According to r²SCAN, a pair made of a Sr substitutional on Hf and a N substitutional on O in hafnium zirconium oxide (HfZrO4) in Pc (ferroelectric orthorhombic phase with alternating (001) planes of Hf and Zr, q = -1, at the O site neighboring 2 Hf at 2.12–2.24 Å and 2 Zr at 2.15–2.26 Å) has an O Bader charge (one atom, 2.8 Å from the defect center) of -1.35 e, a Zr Bader charge (one atom, 2.8 Å from the defect center) of 2.63 e, an O Bader charge (mean of 2 atoms, 3.0 Å from defect centre) of -1.33 e, an O Bader charge (mean of 2 atoms, 3.2 Å from defect centre) of -1.32 e, an O Bader charge (one atom, 3.3 Å from the defect center) of -1.34 e and an O Bader charge (one atom, 3.7 Å from the defect center) of -1.31 e.
According to r2SCAN on r2SCAN+rVV10 geometries, a surface O atom (bonded to H and 2 Al; level with the adsorbate-free surface's top heavy atom) beside reacted HBr (split into Br (on Al) and H (on O)) on bare a-Al2O3 (adsorbed at a surface density of 0.90 × 10¹⁴ per cm²) (remark: one small patch, and a learned potential made the glass; other products may be lower) has a ground-state partial charge on O from Bader analysis of -1.51 e and an O Bader charge (core-hole state, incl. hole charge) of -0.88 e.
According to r²SCAN, a pair made of a Sr substitutional on Hf and a Si substitutional on Hf in monoclinic HfO2 (charge -2, atom: O with 1 Si at 1.66 Å, 1 Hf at 2.08 Å and 1 Sr at 2.41 Å, 1.7 Å from the defect) has a ground-state q_Bader(O) of -1.50 e and a change in O Bader charge relative to the perfect crystal of -0.21 e.
At the r²SCAN level, a pair made of interstitial Ga and a Mg substitutional on Ga in β-Ga2O3 (Ga site (6 × O, 1.94–2.08 Å), q = 0) shows an O Bader charge (one atom, 3.0 Å from the defect center) of -1.30 e, a q_Bader(Ga) at 3.1 Å from the defect centre (mean of 2 atoms, lower-valued of 2 distinct sets there) of 1.89 e, a q_Bader(Ga) for one atom 3.1 Å from the defect center (higher of 2 distinct values at this distance) of 2.00 e, a Ga Bader charge (one atom, 3.2 Å from the defect center) of 2.00 e, a Ga Bader charge (one atom, 3.3 Å from the defect center) of 1.98 e and an O Bader charge (one atom, 4.3 Å from the defect center) of -1.31 e.
At the r2SCAN on r2SCAN+rVV10 geometries level, a surface O atom (bonded to 2 Ti, and to Ga of the adsorbate; level with the adsorbate-free surface's top heavy atom) beside intact adsorbed GaMe3 on clean (101)-oriented anatase-type TiO2 surface (adsorbed at a surface density of 0.86 × 10¹⁴ per cm²) shows a ground-state partial charge on O from Bader analysis of -1.13 e and an O Bader charge (core-hole state, incl. hole charge) of -0.74 e.
According to r2SCAN on r2SCAN+rVV10 geometries, an O atom (bonded to C and Al, and to Si of the surface) of intact adsorbed AlMe2(OiPr) on SiO2(101) (α-cristobalite, 4.9 F nm⁻²) (adsorbed at a surface density of 0.61 × 10¹⁴ per cm²) has a ground-state partial charge on O from Bader analysis of -1.44 e, an O Bader charge (core-hole state, incl. hole charge) of -0.84 e and a ΔN_Bader of the adsorbate (core-hole state minus ground state, overestimates charge transfer) of 0.14.
At the r2SCAN on r2SCAN+rVV10 geometries level, a surface O atom (bonded to 2 Zr, and to Ti of the adsorbate; level with the adsorbate-free surface's top heavy atom; one of 2 alike) beside reacted TiI4 (split into I3Ti (on O and Zr) and I (on Zr)) on bare monoclinic-phase ZrO2 (-111) substrate (adsorbed at a surface density of 0.75 × 10¹⁴ per cm²) (remark: other products may be lower) shows a ground-state partial charge on O from Bader analysis of -1.26 e, an O Bader charge (core-hole state, incl. hole charge) of -0.81 e and an initial-state O 1s CLS range over like atoms (max − min) of 0.31 eV.